Simulation summary

At the GGA-PBEsol level, Sn2InAg [P4/mmm] shows a bulk modulus of 56 GPa.

At the SevenNet-0 (machine-learned potential) level, MgHg2Zn2Te5 [Imm2] shows a bulk modulus of 36 GPa.

At the PET-OMat-S (machine-learned potential) level, MgLi2SiSe4 [I-42m] shows a bulk modulus of 35 GPa.

According to GGA-PBEsol, YLaP2 [R-3m] has a bulk modulus of 84 GPa.

According to PET-OMat-S (machine-learned potential), GaAl2Ir6Ca6 [Immm] has a bulk modulus of 91 GPa.

At the MACE-MPA-0 (machine-learned potential) level, Ni2Pt2Co [R3m] shows a bulk modulus of 221 GPa.

At the PET-OMat-S (machine-learned potential) level, Sc2MgSi2 [P4/mbm] shows a bulk modulus of 87 GPa.

At the GGA-PBEsol level, NbZr3N3 [Cmcm] shows a bulk modulus of 237 GPa.

According to r²SCAN+D3(BJ), ordered AtBr0.5Cl2.5 [Cm] (remark: doubtful: it relaxed to a cell whose proportions differ from the given one's by over 8%) has a bulk modulus of 12 GPa.

At the GGA-PBEsol level, RhTiAs [F-43m] shows a bulk modulus of 173 GPa.

At the GGA-PBEsol level, ScLa3O6 [R3] shows a bulk modulus of 119 GPa.

According to EAM (force field), CoPtNi4 [Cmmm] has a bulk modulus of 197 GPa.

At the PET-OMat-S (machine-learned potential) level, NiPtCoFe3 [P4mm] shows a bulk modulus of 185 GPa.

According to MACE-MPA-0 (machine-learned potential), Ca3Ni4Si4N3 [I4/mmm] has a bulk modulus of 91 GPa.

At the HSE level, AlGaMgSeS2Te [P1] shows a bulk modulus of 40 GPa.

According to GGA-PBEsol, La3Rh2In2Ga [Amm2] has a bulk modulus of 70 GPa.